r2SCAN+rVV10 gives YAl3Se6 (P21/c) a computed E_gap of 2.7 eV. DFT-r2SCAN gives half-Heusler MnNiAs a bulk modulus of 129 GPa. DFT-r2SCAN predicts that Ba3Sb2 (Pnma) has an ε∞ (r2SCAN) of 8.73. DFT-r2SCAN predicts that CoRh2 (Pnma) has a bulk modulus of 236 GPa. DFT-r2SCAN predicts that CoPd5Ge2Si (Amm2) has a total magnetic moment per atom of 0.0 Bohr magnetons per atom. DFT-r2SCAN gives Ba2Ge (P-62m) a bulk modulus of 25 GPa. DFT-r2SCAN predicts that K4Sr4TiNb4Tc3O24 (P-43m) (remark: the magnetic order is undecided) has a largest atomic magnetic moment of 1.55 μ_B, a Js of 0.07 T and an energy of the lowest non-ferromagnetic order relative to the ferromagnetic state of -101.4 meV per magnetic atom. DFT-r2SCAN gives CaHfO (Pmmn) (remark: the magnetic order is undecided) a total magnetic moment per atom of 0.0 Bohr magnetons per atom.